Simulation summary

Compound, Case, Method, Remark, Dissociation energy D_0 [eV]
gas-phase dissociation TaCl2(OEt)⁻ → TaCl(OEt)⁻ + Cl, -, ωB97M-V//ωB97X-D3(BJ), not checked against measurements; a ground state's spin is unsure, 4.61
the gas-phase dissociation SnF4(NHMe2)⁻ → SnF3(NHMe2) + F⁻, -, ωB97M-V//ωB97X-D3(BJ), not checked against measurements, 2.91
gas-phase dissociation AlH(OSiMe3)⁺ (rearranged) → Al(OSiMe3) + H⁺, -, ωB97M-V//ωB97X-D3(BJ), not checked against measurements, 8.42
gas-phase dissociation CuF(vtms)⁻ → CuF⁻ + SiMe3(vinyl), vtms: vinyltrimethylsilane, ωB97M-V//ωB97X-D3(BJ), not checked against measurements, 1.26
fragmentation pathway [YCl2Br]⁺ → YClBr + [Cl]⁺ (gas phase), -, ωB97M-V//ωB97X-D3(BJ), not checked against measurements, 8.17
gas-phase cleavage of Ir(CO)3(NO)⁺ into Ir(CO)3 and NO with charge retention on NO, -, ωB97M-V//ωB97X-D3(BJ), not checked against measurements; far from the other functionals, 3.28
gas-phase dissociation RhCp(cod)⁺ → Rh(cod) + Cp⁺, "cod: 1,5-cyclooctadiene", ωB97M-V//ωB97X-D3(BJ), not checked against measurements, 5.74
gas-phase dissociation BMe⁺ → B + CH3⁺, -, ωB97M-V//ωB97X-D3(BJ), not checked against measurements, 5.00
gas-phase dissociation HMe-amd⁺ → CH3NHC(CH3)NCH2 + H⁺, "parent molecule: N,N'-dimethylacetamidine", ωB97M-V//ωB97X-D3(BJ), not checked against measurements, 9.27
F atom loss from gas-phase WF4⁻ to give WF3⁻, -, ωB97M-V//ωB97X-D3(BJ), not checked against measurements, 6.29
gas-phase dissociation FeCpCl(CO)2⁻ → FeCp(CO)2 + Cl⁻, -, ωB97M-V//ωB97X-D3(BJ), not checked against measurements, 0.83
the gas-phase dissociation CrO2⁺ → CrO + O⁺, -, ωB97M-V//ωB97X-D3(BJ), "not checked against measurements; unsure, as CCSD(T) disagrees; the double hybrid and the other functionals disagree", 8.97
gas-phase dissociation TiMeF2⁺ → TiMeF⁺ + F, -, ωB97M-V//ωB97X-D3(BJ), not checked against measurements, 5.16
the gas-phase dissociation SiMe2F2⁺ → SiMeF2⁺ + CH3, -, ωB97M-V//ωB97X-D3(BJ), not checked against measurements, 1.23
loss of NH2 from gas-phase WCl2(NH2)⁺ to form WCl2⁺, -, ωB97M-V//ωB97X-D3(BJ), not checked against measurements; a ground state's spin is unsure, 4.62
dissociation of HfCl3Br⁻ into HfCl3 and Br⁻ in the gas phase, -, ωB97M-V//ωB97X-D3(BJ), not checked against measurements, 2.45
the gas-phase dissociation BClBr2⁻ → BBr2⁻ + Cl, -, ωB97M-V//ωB97X-D3(BJ), not checked against measurements, 4.11
the gas-phase dissociation CClBr2I⁻ → CBr2I + Cl⁻, -, ωB97M-V//ωB97X-D3(BJ), not checked against measurements, 1.11
Cl atom loss from gas-phase PO2Cl⁻ to give PO2⁻, -, ωB97M-V//ωB97X-D3(BJ), not checked against measurements, 2.16
dissociation of BHI⁻ into BI and H⁻ in the gas phase, -, ωB97M-V//ωB97X-D3(BJ), not checked against measurements, 3.32
gas-phase dissociation IrCp(CO)(PMe3)⁻ → IrCp(CO)⁻ + PMe3, -, ωB97M-V//ωB97X-D3(BJ), not checked against measurements; the ion is at best metastable; a dipole-bound anion wouldn't show in this basis, 1.03
the gas-phase dissociation GeMe3(StBu)⁻ → GeMe3 + StBu⁻, -, ωB97M-V//ωB97X-D3(BJ), not checked against measurements; the ion is at best metastable, 0.74
the gas-phase dissociation HfF2(OH)2⁻ → HfF(OH)2 + F⁻, -, ωB97M-V//ωB97X-D3(BJ), not checked against measurements; the ion is at best metastable; a dipole-bound anion wouldn't show in this basis, 3.32
O atom loss from gas-phase RuO2Br⁻ to give RuOBr⁻, -, ωB97M-V//ωB97X-D3(BJ), "not checked against measurements; unsure, as CCSD(T) disagrees", 5.57